## CdZnSeTe [R3m], -3.6% biaxial strain in the (10-10) plane
DFT-PBE results
remark: without LO-TO splitting
highest-frequency Γ mode without LO–TO splitting: 212 cm⁻¹